DFT results

Formula & Symmetry & Functional & Result \\
\hline
Fe$_2$CoNi$_9$ & P4/mmm & DFT (r2SCAN) & bulk modulus K 211 GPa \\
C$_{10}$H$_{28}$Cl$_4$N$_4$O$_4$ & P$\bar{1}$ & r²SCAN+rVV10 shifted to the HSE06 gap & refractive index in the long-wavelength limit 1.60; optical permittivity ε$_{opt}$ 2.57; real refractive index (589 nm) 1.62; birefringence in the long-wavelength limit 0.025; refractive-index anisotropy at 589 nm 0.026; ν$_d$ 62 \\